Computed values

compound	symmetry	case	theory	remark	result
Pb3CdSnS5	R3m	-	r2SCANh	-	computed smallest direct gap 0.936 eV
XeC2O4F2	C2/m	-3% biaxial strain in the (100) plane	rVV10	-	longest distance from Xe to its first shell of neighbours 2.057 Å; strain normal to the (100) plane 3.514 %
MgZrTe2	P63/mmc	at 1 GPa	hybrid DFT (HSE06)	-	volume 24.6 Å³ per atom
Ni₂CuTi₅	Imm2	-	EAM (force field)	without LO-TO splitting	highest zone-center phonon frequency 316 cm⁻¹
SnCdSeTe	P6₃mc	-	DFT (LDA)	doubtful: the gap is so narrow that the bands may be inverted	hole mass (harmonic mean over directions) 0.239 m_e
ordered Cd₀.₈Zn₀.₂Se	I4̄	under biaxial strain of -2.4% in the (001) plane	SCAN0	-	computed smallest direct gap 2.395 eV
Cd5Zn2S6Se	R3m	-	Stillinger-Weber (force field)	-	lowest optical phonon at the zone centre (negative if imaginary) 37.29 cm⁻¹
Ba₂SrTi₃O₉	Cm	-	vdW-DF-C09	-	computed band gap 1.99 eV
Ba6ScPbO2	I4/mmm	-	vdW-DF3-opt2	-	computed band gap 0.00 eV
TbPtC₂	Amm2	+1% [100] uniaxial strain	mBEEF	-	computed band gap 0.00 eV
InB3NP3	Pm	-	revTPSS	-	computed band gap 0.00 eV
Pd3Sb	Pm-3m	on the lattice of Ni3Sb	DFT (r2SCAN)	-	elastic constant C44 176.1 GPa; Poisson's ratio (Hill average) 0.387; longitudinal speed of sound in a polycrystal 7.069 km/s; transverse speed of sound in a polycrystal 3.030 km/s; elastic Debye temperature 438.1 K
ordered Si₀.₅Ge₀.₃₇₅Sn₀.₁₂₅	Amm2	at a pressure of 1 GPa	DFT (r2SCAN)	-	volume 22.5 Å³ per atom
Pb3ZnSe4	P-43m	-	LMBJ	-	computed smallest direct gap 1.868 eV
Ti2MnPt2CoAl2	P-4m2	-	PET-OMat-S (machine-learned potential)	-	lowest optical phonon at the zone centre (negative if imaginary) 100.7 cm⁻¹
bismuth	Pnma	at a pressure of 2 GPa	optPBE-vdW	-	mean Fermi velocity 5.895 10⁵ m/s